Simulation summary

Formula	System	Theory	Remark	E_ads = E(surface + reactant) − E(surface) − E(reactant) [eV]
H-terminated Si(110) (one H per surface Si atom)	etch step (*Si)SiF3 + H2O(g) → *SiH + SiF3(OH)(g) (H2O breaking the last Si-Si back bond; once the site has reacted with 2 HF), 1.25 nm² cell	HSE06-D3(BJ)//r²SCAN+rVV10 with a CCSD(T) cluster correction	not checked against measurements	-0.15